First-principles data

Formula; Symmetry; System; Theory; Remark; Result
cristobalite-like germanium diselenide; #122; Cl interstitial defect (Cl_{i}); r2SCAN+rVV10; -; "shortest Cl–Ge separation, defect charge +1 2.23 Å; shortest Cl–Ge separation, defect charge -1 2.34 Å"
Ge4Se3S; #2; Cl interstitial defect (Cl_{i}), an ordered alloy; DFT-HSE06; -; "shortest Cl–Ge separation, defect charge +1 2.13 Å; shortest Cl–Ge separation, defect charge -1 2.25 Å"
diamond-cubic germanium; #227; Cl at a substitutional site (Cl_{Ge}); DFT-r2SCAN; this charge state isn't settled; "shortest Cl–Ge separation, defect charge -2 2.40 Å; magnitude of the Cl displacement from its lattice site for defect charge -2 1.44 Å"
α-GeSe; Pnma; interstitial Cl; r2SCAN+rVV10; "the guest may have taken a host atom's site; this charge state isn't settled"; "shortest Cl–Ge separation, defect charge +3 2.48 Å; shortest Cl–Ge separation, defect charge +1 2.47 Å"